r2SCAN+rVV10 shifted to the HSE06 gap run on CdBiO2Cl (P21/m) finished: optical absorption edge at 1 μm⁻¹ (direct transitions only) = 4.35 eV, computed energy difference ΔE (absorption onset minus band gap) = 0.18 eV, optical absorption edge at 10 μm⁻¹ (direct transitions only) = 4.82 eV, coefficient of direct absorption for 589 nm light = 0.00 per μm, limiting efficiency of a 0.5-micrometre-thick solar cell based on the direct absorption spectrum = 0.0 %
r2SCAN+U shifted to the HSE06 gap run on Al3Fe5Ca8O20 (P1) finished: optical absorption edge at 1 μm⁻¹ (direct transitions only) = 4.08 eV, computed energy difference ΔE (absorption onset minus band gap) = 0.48 eV, optical absorption edge at 10 μm⁻¹ (direct transitions only) = 4.46 eV, coefficient of direct absorption for 589 nm light = 0.00 per μm, limiting efficiency of a 0.5-micrometre-thick solar cell based on the direct absorption spectrum = 0.1 %
r2SCAN shifted to the HSE06 gap run on LiB2PO6 (C2/c) finished: optical absorption edge at 1 μm⁻¹ (direct transitions only) = 10.04 eV, computed energy difference ΔE (absorption onset minus band gap) = 1.15 eV, optical absorption edge at 10 μm⁻¹ (direct transitions only) = 10.41 eV, coefficient of direct absorption for 589 nm light = 0.00 per μm, limiting efficiency of a 0.5-micrometre-thick solar cell based on the direct absorption spectrum = 0.0 %
r2SCAN shifted to the HSE06 gap run on Ca4YO10B3 (Cm) finished: optical absorption edge at 1 μm⁻¹ (direct transitions only) = 6.98 eV, computed energy difference ΔE (absorption onset minus band gap) = 0.73 eV, optical absorption edge at 10 μm⁻¹ (direct transitions only) = 7.59 eV, coefficient of direct absorption for 589 nm light = 0.00 per μm, limiting efficiency of a 0.5-micrometre-thick solar cell based on the direct absorption spectrum = 0.0 %
r2SCAN shifted to the HSE06 gap run on FrAsTeO6 (P312) finished: optical absorption edge at 1 μm⁻¹ (direct transitions only) = 5.27 eV, computed energy difference ΔE (absorption onset minus band gap) = 0.65 eV, optical absorption edge at 10 μm⁻¹ (direct transitions only) = 5.57 eV, coefficient of direct absorption for 589 nm light = 0.00 per μm, limiting efficiency of a 0.5-micrometre-thick solar cell based on the direct absorption spectrum = 0.0 %
r2SCAN+rVV10 shifted to the HSE06 gap run on C9H13NO10 (P-1) finished: optical absorption edge at 1 μm⁻¹ (direct transitions only) = 4.94 eV, computed energy difference ΔE (absorption onset minus band gap) = 0.07 eV, optical absorption edge at 10 μm⁻¹ (direct transitions only) = 5.58 eV, coefficient of direct absorption for 589 nm light = 0.00 per μm, limiting efficiency of a 0.5-micrometre-thick solar cell based on the direct absorption spectrum = 0.0 %
r2SCAN shifted to the HSE06 gap run on NaCs2IF6 (P-1) finished: optical absorption edge at 1 μm⁻¹ (direct transitions only) = 5.07 eV, computed energy difference ΔE (absorption onset minus band gap) = 0.15 eV, optical absorption edge at 10 μm⁻¹ (direct transitions only) = 5.39 eV, coefficient of direct absorption for 589 nm light = 0.00 per μm, limiting efficiency of a 0.5-micrometre-thick solar cell based on the direct absorption spectrum = 0.0 %
r2SCAN+U shifted to the HSE06 gap run on Dy2VO5 (P21/c) (remark: 4f levels left out) finished: optical absorption edge at 1 μm⁻¹ (direct transitions only) = 3.14 eV, computed energy difference ΔE (absorption onset minus band gap) = 0.12 eV, optical absorption edge at 10 μm⁻¹ (direct transitions only) = 5.41 eV, coefficient of direct absorption for 589 nm light = 0.00 per μm, limiting efficiency of a 0.5-micrometre-thick solar cell based on the direct absorption spectrum = 1.9 %
r2SCAN+U shifted to the HSE06 gap run on Na2CaNiF6 (P21/c) finished: optical absorption edge at 1 μm⁻¹ (direct transitions only) = 8.13 eV, computed energy difference ΔE (absorption onset minus band gap) = 1.54 eV, optical absorption edge at 10 μm⁻¹ (direct transitions only) = 8.35 eV, coefficient of direct absorption for 589 nm light = 0.00 per μm, limiting efficiency of a 0.5-micrometre-thick solar cell based on the direct absorption spectrum = 0.0 %
r2SCAN+rVV10 shifted to the HSE06 gap run on C3H7N4Cl (C2/c) finished: optical absorption edge at 1 μm⁻¹ (direct transitions only) = 5.54 eV, computed energy difference ΔE (absorption onset minus band gap) = 0.18 eV, optical absorption edge at 10 μm⁻¹ (direct transitions only) = 5.73 eV, coefficient of direct absorption for 589 nm light = 0.00 per μm, limiting efficiency of a 0.5-micrometre-thick solar cell based on the direct absorption spectrum = 0.0 %
r2SCAN shifted to the HSE06 gap run on ordered Cs0.25K0.25Na0.5Li3SiO4 (I4/m) finished: optical absorption edge at 1 μm⁻¹ (direct transitions only) = 7.40 eV, computed energy difference ΔE (absorption onset minus band gap) = 0.67 eV, optical absorption edge at 10 μm⁻¹ (direct transitions only) = 7.90 eV, coefficient of direct absorption for 589 nm light = 0.00 per μm, limiting efficiency of a 0.5-micrometre-thick solar cell based on the direct absorption spectrum = 0.0 %
r2SCAN shifted to the HSE06 gap run on TlLa(SeO3)2 (C2/c) finished: optical absorption edge at 1 μm⁻¹ (direct transitions only) = 4.95 eV, computed energy difference ΔE (absorption onset minus band gap) = 0.03 eV, optical absorption edge at 10 μm⁻¹ (direct transitions only) = 5.31 eV, coefficient of direct absorption for 589 nm light = 0.00 per μm, limiting efficiency of a 0.5-micrometre-thick solar cell based on the direct absorption spectrum = 0.0 %
r2SCAN shifted to the HSE06 gap run on RaCuCmO2(BO3) (P4bm) finished: optical absorption edge at 1 μm⁻¹ (direct transitions only) = 3.43 eV, computed energy difference ΔE (absorption onset minus band gap) = 0.74 eV, optical absorption edge at 10 μm⁻¹ (direct transitions only) = 3.52 eV, coefficient of direct absorption for 589 nm light = 0.00 per μm, limiting efficiency of a 0.5-micrometre-thick solar cell based on the direct absorption spectrum = 1.5 %
r2SCAN+U shifted to the HSE06 gap run on NiBaF5 (Immm) finished: optical absorption edge at 1 μm⁻¹ (direct transitions only) = 4.22 eV, computed energy difference ΔE (absorption onset minus band gap) = 0.24 eV, optical absorption edge at 10 μm⁻¹ (direct transitions only) = 4.78 eV, coefficient of direct absorption for 589 nm light = 0.00 per μm, limiting efficiency of a 0.5-micrometre-thick solar cell based on the direct absorption spectrum = 0.0 %
r2SCAN+U shifted to the HSE06 gap run on Mn3NaRb2F12 (P-1) finished: optical absorption edge at 1 μm⁻¹ (direct transitions only) = 3.65 eV, computed energy difference ΔE (absorption onset minus band gap) = 0.02 eV, optical absorption edge at 10 μm⁻¹ (direct transitions only) = 3.91 eV, coefficient of direct absorption for 589 nm light = 0.00 per μm, limiting efficiency of a 0.5-micrometre-thick solar cell based on the direct absorption spectrum = 0.7 %
r2SCAN+U shifted to the HSE06 gap run on VRbF4 (C2/c) finished: optical absorption edge at 1 μm⁻¹ (direct transitions only) = 3.57 eV, computed energy difference ΔE (absorption onset minus band gap) = 0.06 eV, optical absorption edge at 10 μm⁻¹ (direct transitions only) = 3.62 eV, coefficient of direct absorption for 589 nm light = 0.00 per μm, limiting efficiency of a 0.5-micrometre-thick solar cell based on the direct absorption spectrum = 0.8 %
r2SCAN shifted to the HSE06 gap + spin-orbit coupling run on NpLaSrO6 (P-31c) finished: optical absorption edge at 1 μm⁻¹ (direct transitions only) = 2.78 eV, computed energy difference ΔE (absorption onset minus band gap) = 0.04 eV, optical absorption edge at 10 μm⁻¹ (direct transitions only) = 4.18 eV, coefficient of direct absorption for 589 nm light = 0.00 per μm, limiting efficiency of a 0.5-micrometre-thick solar cell based on the direct absorption spectrum = 6.5 %
r2SCAN shifted to the HSE06 gap run on Sn5Ga3F19 (I4cm) finished: optical absorption edge at 1 μm⁻¹ (direct transitions only) = 5.34 eV, computed energy difference ΔE (absorption onset minus band gap) = 0.26 eV, optical absorption edge at 10 μm⁻¹ (direct transitions only) = 5.75 eV, coefficient of direct absorption for 589 nm light = 0.00 per μm, limiting efficiency of a 0.5-micrometre-thick solar cell based on the direct absorption spectrum = 0.0 %
r2SCAN shifted to the HSE06 gap + spin-orbit coupling run on V2Bi4O11 (P1) finished: optical absorption edge at 1 μm⁻¹ (direct transitions only) = 3.81 eV, computed energy difference ΔE (absorption onset minus band gap) = 0.03 eV, optical absorption edge at 10 μm⁻¹ (direct transitions only) = 4.00 eV, coefficient of direct absorption for 589 nm light = 0.00 per μm, limiting efficiency of a 0.5-micrometre-thick solar cell based on the direct absorption spectrum = 0.2 %
r2SCAN shifted to the HSE06 gap run on CuAg2LiCl4 (Pmn21) finished: optical absorption edge at 1 μm⁻¹ (direct transitions only) = 2.85 eV, computed energy difference ΔE (absorption onset minus band gap) = 0.06 eV, optical absorption edge at 10 μm⁻¹ (direct transitions only) = 5.00 eV, coefficient of direct absorption for 589 nm light = 0.00 per μm, limiting efficiency of a 0.5-micrometre-thick solar cell based on the direct absorption spectrum = 6.1 %
r2SCAN+rVV10 shifted to the HSE06 gap run on Na2Zn2(C2O4)3·2H2O (P21/c) finished: optical absorption edge at 1 μm⁻¹ (direct transitions only) = 5.43 eV, computed energy difference ΔE (absorption onset minus band gap) = 0.15 eV, optical absorption edge at 10 μm⁻¹ (direct transitions only) = 6.72 eV, coefficient of direct absorption for 589 nm light = 0.00 per μm, limiting efficiency of a 0.5-micrometre-thick solar cell based on the direct absorption spectrum = 0.0 %
r2SCAN shifted to the HSE06 gap run on Ca3K2F8 (C2/m) finished: optical absorption edge at 1 μm⁻¹ (direct transitions only) = 8.66 eV, computed energy difference ΔE (absorption onset minus band gap) = 0.13 eV, optical absorption edge at 10 μm⁻¹ (direct transitions only) = 9.39 eV, coefficient of direct absorption for 589 nm light = 0.00 per μm, limiting efficiency of a 0.5-micrometre-thick solar cell based on the direct absorption spectrum = 0.0 %
r2SCAN+U shifted to the HSE06 gap run on SrGe2VO7 (C2) finished: optical absorption edge at 1 μm⁻¹ (direct transitions only) = 3.35 eV, computed energy difference ΔE (absorption onset minus band gap) = 0.07 eV, optical absorption edge at 10 μm⁻¹ (direct transitions only) = 3.44 eV, coefficient of direct absorption for 589 nm light = 0.00 per μm, limiting efficiency of a 0.5-micrometre-thick solar cell based on the direct absorption spectrum = 1.3 %
r2SCAN shifted to the HSE06 gap run on NaPH (P1) finished: optical absorption edge at 1 μm⁻¹ (direct transitions only) = 2.91 eV, computed energy difference ΔE (absorption onset minus band gap) = 0.10 eV, optical absorption edge at 10 μm⁻¹ (direct transitions only) = 3.62 eV, coefficient of direct absorption for 589 nm light = 0.00 per μm, limiting efficiency of a 0.5-micrometre-thick solar cell based on the direct absorption spectrum = 5.3 %